r²SCAN predicts that TaNb3Co4P4 in Pm (at 9 GPa) has a near-Fermi-level density of states (DOS, window half-width ≈ 0.4 eV) of 0.652 states/eV per atom.

GGA-PBEsol predicts that BaLa2FeO6 in R-3 (on the lattice of BaSc2FeO6) has a near-Fermi-level density of states (DOS, window half-width ≈ 0.2 eV) of 0.509 states/eV per atom, a spin polarization near the Fermi level of -100 % and a max. atomic spin moment m_s of 1.698 Bohr magnetons.